Calculated properties

With HSE06, we obtain for Pb3Sn2SSe4 (I4/mmm) a theoretical gap between filled and empty levels of 0.168 eV.

With HSE06, we obtain for mercury at the indium position (HgIn) (site 1 of 3) in In<sub>6</sub>GaAs<sub>7</sub> (I-4m2, No. 119) (on 1 of 12 sublattice sites) a theoretical gap between filled and empty levels of 0.000 eV.

Calculations on phosphorus at the silicon position (PSi) (site 8 of 9) in Sn<sub>6</sub>GeSi<sub>9</sub> (Cm, No. 8) (on 1 of 27 sublattice sites) with r²SCAN+rVV10 yield a theoretical gap between filled and empty levels of 0.000 eV.

Calculations on Au substituting for Pb in PbSe2 (I4/mcm) (1 in 8) with r2SCAN yield a theoretical gap between filled and empty levels of 0.000 eV.

Calculations on Pb substituting for Sn in Cu2HgSnS4 (I-42m) (1 in 4) with vdW-DF3-opt1 yield a theoretical gap between filled and empty levels of 0.000 eV.

Calculations on a neutral native copper interstitial (Cu<sub>i</sub>) in Rb<sub>2</sub>CuF<sub>5</sub> (P4/mmm, No. 123) (calculated in a cell of 32 atoms) with LC-ωPBE yield a theoretical gap between filled and empty levels of 7.847 eV, a net spin moment of the cell of 1 μB and a largest spin moment on one atom of 1.291 μB.

Calculations on a neutral gallium vacancy defect (VGa) (site 3 of 5) in Ga<sub>5</sub>Al<sub>3</sub>P<sub>5</sub>As<sub>3</sub> (P1, No. 1) (calculated in a cell of 32 atoms) with PBEsol+D3(BJ) (remark: doubtful: the moment doesn't fit the electron count, so bands are partly filled on this k-mesh) yield a theoretical gap between filled and empty levels of 0.000 eV.

Calculations on Bi substituting for Te (next to 5 Pb and 1 Sn) in Pb6SnTe7 (R-3) (1 in 14) with HSE06 yield a theoretical gap between filled and empty levels of 0.000 eV.